Computed values

compound; system; functional; remark; thermodynamic charge-state transition energy (0/-2) from the valence band top of SnO [eV]
regular Sn-Al bond with added 2 F near the interface of amorphous Al2O3 on SnO(001); z = 0.7 Å into SnO, with z = 0 at interface 1; HISS; "one site in one model; one charge is only metastable; the same calculation in HSE06 missed its lab check"; 0.48